Simulation summary

MoAl6Lu17O36 (P1) | PBE0 (remark: the magnetic order is undecided) | largest atomic moment 1.73 μB | magnetisation 0.05 T
X2-scandium monosilicate (C2/c) | r2SCAN | bulk modulus 134 GPa
W7Ta (2 1 1) surface (Im-3m) | r2SCAN+rVV10 | surface energy 4.09 J/m²
inverse spinel magnesium orthostannate (1 1 0) surface (Imma) | r2SCAN | surface energy 1.37 J/m²
CrTiAs2 (P-3m1) | r2SCAN | density 6.06 g/cm³ | energy above competing phases 5 meV/atom | cohesive energy 4.20 eV/atom | states at Fermi level 0.44 per eV per atom
YCBr (C2/m) | r2SCAN+rVV10 | magnetic moment 0.00 μB per atom
SnCu2TeSe2 (Imm2) | r2SCAN | volume 25.0 Å³ per atom
Ta6Ca4O19 (I23) | r2SCAN | volume 13.7 Å³ per atom
tetragonal diplatinum silicide | LDA | density 15.42 g/cm³ | energy above competing phases -75 meV/atom | states at Fermi level 0.24 per eV per atom; vs expt.: density 16.268 g/cm³ (X-ray)
FeInB2O6 (R-3), neutral missing oxygen atom | r2SCAN | change of the net moment by a vacancy 0.17 μB
GaNbSi (Fdd2) | r2SCAN | volume 15.5 Å³ per atom
Al3Zr5Mg (P63/mcm) | r2SCAN | magnetic moment 0.00 μB per atom